Calculated properties

crystal, space group, system, method, phosphorus Bader net charge at the nearest site to the fault plane [e], nearest-neighbour distance of P at the site closest to the fault plane [angstrom], Bader charge on P in the bulk-like region far from the fault [e], nearest-neighbor distance of P far from the fault [angstrom]
SiC, F-43m, "P on Si's site at the extrinsic stacking fault on (111), charge +1", r2SCAN meta-GGA, 2.52, 1.821, 2.50, 1.823